First-principles data

At the HSE06 level, Fe₃Ti₂Sc [P4/mmm, #123] shows a density of electronic states g(E) within roughly 0.4 eV on either side of the Fermi level of 0.300 states/eV per atom.
At the HSEsol level, the (110) surface of CaAg2In [Fm-3m] (4.9 Å film) shows a calculated VBM–CBM gap of 0.00 eV.
According to PBEsol, the (100) surface plane of Sc₃Sb₂Te [C2/m, #12] (film 14.5 angstroms in thickness) has a work function Φ of 3.69 eV.
According to HSE06, the (101̄0) surface plane of Sc₃Sb₂S [P3̄m1, #164] (film 13.6 angstroms in thickness) has a work function Φ of 3.49 eV.
At the r²SCAN+SOC level, NbTi₃C₂N₂ [Pm, #6] shows a density of electronic states g(E) within roughly 0.4 eV on either side of the Fermi level of 0.348 states/eV per atom.
According to HSE03, the (100) surface plane of Pt₅Ir₄ [I4/mmm, #139] (film 16.5 angstroms in thickness) (remark: doubtful: it includes the strain energy of another functional's geometry) has a surface energy σ of 2.24 J/m2.
According to rev-vdW-DF2, Sc6Ge2PTe3 [C2/m] has a density of electronic states g(E) within roughly 0.4 eV on either side of the Fermi level of 0.308 states/eV per atom.
According to HISS, the (101̄0) surface plane of RhRu₅ [R32, #155] (film 6.7 angstroms in thickness) has a work function Φ of 4.50 eV.
At the HSEsol level, Hf₃Si₂ [P4/mbm, #127] shows a density of electronic states g(E) within roughly 0.4 eV on either side of the Fermi level of 0.516 states/eV per atom.
At the HSE06 level, Ga₄ZnMnO₈ [F4̄3m, #216] shows a ΔEf of -1.97 eV atom⁻¹.
According to r²SCAN+rVV10, a phosphorus-on-nitrogen substitution (PN) in TaSrNO₂ [P4mm, #99] (substitution level 1/6) has a ΔE_sub of 2.43 eV.
At the r2SCAN level, CoGe2 [Fm-3m] shows a calculated VBM–CBM gap of 0.00 eV. As measured, CoGe2 (phase not stated) has a band gap of 0 eV (metallic, no gap).
At the BEEF-vdW level, a neutral Pd vacancy (site 2 of 2) in TiPd6Ni [P4/mmm] (32-atom cell) shows a density of electronic states g(E) within roughly 0.4 eV on either side of the Fermi level of 1.175 states/eV per atom, a spin polarisation of the electronic states near the Fermi level of -20.58 % and a largest single-site spin moment (m_max) of 0.449 Bohr magnetons.
According to vdW-DF2, ordered Cd₀.₇₅Hg₀.₂₅Se [Pmn2₁, #31] (remark: doubtful: it includes the strain energy of another functional's geometry) has a ΔEf of -0.40 eV atom⁻¹.
At the HSE06 level, the (110) surface of Cs2RbGaF6 [Fm-3m] (6.5 Å film) shows a calculated lowest direct bandgap of 6.797 eV.
According to r²SCAN+D3(BJ), HfZrTiVTe8 [Cm] has a density of 6.771 g cm⁻³, an avg. NN distance rNN of 2.811 Å, a cell length a of 27.13 Å, a lattice constant b of 3.853 Å, a lattice parameter c of 6.728 Å and a lattice angle β of the conventional cell of 104.4 °.
At the r²SCAN+rVV10 level, TiVSnS6 [R3] shows a calculated VBM–CBM gap of 0.00 eV.
At the PBEsol level, the (001) surface plane of TlI₃ [Pnma, #62] (film 4.8 angstroms in thickness) shows an electron affinity χ of 4.23 eV.
According to LDA, a carbon-on-nitrogen substitution (CN) (site 1 of 3) in Ga₅InN₃As₃ [P3m1, #156] (substitution level 1/12) has a largest single-site spin moment (m_max) of 0.056 Bohr magnetons.
According to r2SCAN, a neutral Ta vacancy (site 3 of 3) in Ta3TiVC5 [I4mm] (50-atom cell, from the pure elements) has a defect formation energy of 4.20 eV.
At the HSE06 level, a neutral Zn-on-Ga antisite (site 2 of 3) in Ca2Zn3Ga4Al [P-4m2] (40-atom cell) shows a density of electronic states g(E) within roughly 0.4 eV on either side of the Fermi level of 0.239 states/eV per atom.
According to HSEsol, Ga₂S₃ [Cm, #8] has a calculated VBM–CBM gap of 2.50 eV. In the lab, Ga2S3 (Cc) shows a band gap of 3.2 eV.
According to r2SCAN, an aluminum-on-silicon substitution (AlSi) in TiHf₂SiO₈ [I4̄m2, #119] (substitution level 1/4) has a total spin moment per cell of 0.997 Bohr magnetons and a largest single-site spin moment (m_max) of 0.143 Bohr magnetons.
At the PBEsol level, the (001) surface plane of Au₂NiLa [Cmcm, #63] (film 7.5 angstroms in thickness) shows a surface energy σ of 1.38 J/m2.
At the r2SCAN level, ordered Hf₀.₅Ti₀.₅Ni [P2₁/m, #11] shows a calculated VBM–CBM gap of 0.00 eV.
According to rVV10, NbS2 [R3m] has a density of electronic states g(E) within roughly 0.2 eV on either side of the Fermi level of 0.705 states/eV per atom.
According to LDA, the (110) surface of BeCdSe2 [I-42d] (4.0 Å film) has a calculated VBM–CBM gap of 2.72 eV.
According to HISS, the (001) surface plane of W₆Ta₅Hf [Immm, #71] (film 20.5 angstroms in thickness) has a calculated VBM–CBM gap of 0.00 eV.
According to r2SCAN, a lanthanum-on-yttrium substitution (LaY) in In₃AuNi₂Y₃ [P31m, #157] (substitution level 1/9) has a cell length a of 7.530 Å, a lattice parameter c of 3.907 Å, an average bond length at the dopant site (11 nearest neighbors) of 3.201 Å and a volume change per atom of 1.201 %.
According to r2SCAN, RuWTa₂ [Fm3̄m, #225] has a cell length a of 6.379 Å.
At the PBEsol level, a (001)-oriented slab of BiRuPb₂O₆ (≈8-Å-thick layer with the outermost Pb substituted by Ba, indices in the ordered crystal's lattice basis) shows an electron affinity χ of 2.37 eV.
According to r²SCAN+D3(BJ)-ATM+SOC, the (110) surface plane of In₂Zr₄N [I4₁/amd, #141] (film 7.8 angstroms in thickness) (remark: doubtful: it includes the strain energy of another functional's geometry) has a surface energy σ of 2.06 J/m2.